First-principles data

| Crystal | Symmetry | System | Theory | Remark | Result |
|---|---|---|---|---|---|
| MgO | Fm-3m | Os on Mg's site, charge +1, spin 1/2, about D4h symmetry, nucleus: Mg with 6 O at 2.07 to 2.13 Å, 3.02 Å from the atom with the most spin, mean of 4 alike | PBEsol on HSE06 geometries | - | CQ(²⁵Mg) -1.79 MHz; ∫(ρ↑ − ρ↓) dV over the atom's Voronoi cell 0.004 electrons |
| aqueous equilibrium [TaO(OH)4(H2O)]⁻ + C2H5NO2 ⇌ [TaO(C2H4NO2)(OH)3]⁻ + 2 H2O | - | ligand, in any protonation state: acetohydroxamate | PBE0-D3(BJ)/SMD//B3LYP-D4 with 12 explicit outer waters | not checked against measurements, and ωB97M-V/SMD's mean absolute error on binding constants is 2.5 log units | log_10 K (25 °C) 8.1 |
| a-GaZnO (Ga:Zn = 1:1) | - | Zn atom (bonded to 5 O; to 4 O without the defect; 3.97 Å from the defect) at interstitial H (charge -1; as H on metal; nearest metals Zn at 1.6 Å, Zn at 1.7 Å, Ga at 3.2 Å, Ga at 3.2 Å and Ga at 3.5 Å) | DFT-r2SCAN | such values missed their lab check; a learned potential made the glass; usually not the lowest form at this charge; includes a lasting rearrangement of the glass | ⁶⁷Zn quadrupolar coupling constant C_Q -20.8 MHz; EFG asymmetry parameter η 0.87 |
| diffusion of the pair of substitutional P and a vacancy on Si sites along the Σ5 (310)[001] symmetric tilt grain boundary in fluorite CoSi2 | - | - | DFT-r2SCAN | not checked against measurements; a path might leave an antisite behind; a lower path may exist | migration barrier Em, [001] direction 2.39 eV; lowest-direction migration energy relative to bulk 0.39 eV; migration barrier in the easiest direction minus the bulk's, plus the segregation energy -1.51 eV |
| Si vacancy on the Si-terminated (101) surface of C11b WSi2 | - | bulk-terminated, minimum-surface-energy termination | RPBE + transition-state theory with r2SCAN vibrations | the same calculation in r2SCAN missed its lab check on pure metals' adatoms; this ideal face wouldn't be stable in equilibrium; may not be converged with the cell's size | common logarithm of the surface mass-transport product δD (cm³/s) across [010] in stoichiometric material at 100 °C -53.0; common logarithm of the surface mass-transport product δD (cm³/s) across [010] in stoichiometric material at 300 °C -37.4; common logarithm of the surface mass-transport product δD (cm³/s) across [010] in stoichiometric material at 400 °C -33.0 |
| Si(OEt)4 adsorbed on GaN(0001), with NH2 on three in four of the top Ga atoms and NH3 on the rest | - | intact molecule, surface coverage 0.95 nm^-2 | rev-vdW-DF2//r2SCAN+rVV10 | not checked against measurements; the slab has an unscreened polarization field | adsorption energy E_ads (negative = exothermic) -0.74 eV |
| initially unpassivated cobalt (0001) surface with hydrogen adsorbed to an areal density of 19.0 atoms/nm² | - | reaction H(g) → H(surface), 0.63 nm^2 surface supercell | RPBE//r2SCAN+rVV10 | r2SCAN+rVV10 missed its lab check | mean energy change of the reaction on going from zero to this coverage -2.59 eV |
| m-HfO2(-111) surface, modified from bare by replacing O with 2 Br (3.1 nm⁻²) | - | recoil ejection of Hf from the surface, outward normal recoil of Hf (5 Hf-O, 2 Hf-Br surface bonds, depth 2.43 Å below the top atom), cell area 1.31 nm², 0 K | r2SCAN molecular dynamics | not checked against measurements; may be off, as the trajectory didn't conserve energy well | outward translational energy of desorbed HfBr2O (estimated, 18.24 eV recoil) 1.31 eV |